crystal & functional & formation energy with respect to the atom in crystalline silicon [eV] & migration energy barrier [eV] \\
\hline
O hopping along Si²⁺-CH2(for O)-Si²⁺ at a Si(001)/SiO2 interface, model A (across 10: Si-O-Si 139°) & PET-MAD (a learned potential) & 0.97 & 1.07 \\